Formula	Space group	Functional	Remark	Formation energy [eV per atom]
RbNaO6	I222	SevenNet-l3i5 (machine-learned potential)	-	-0.6
6H-Ba₃LiO₉Ru₂	-	DFT (PBE)	not the ground state	-1.9
hafnium niobium tungsten nitride Hf₂Nb₃WN₆	P3m1, no. 156	r2SCAN meta-GGA	-	-1.2
ordered GeS₀.₂Te₀.₈	Cm, no. 8	DFT-LDA	doubtful: it includes the strain energy of another functional's geometry	-0.1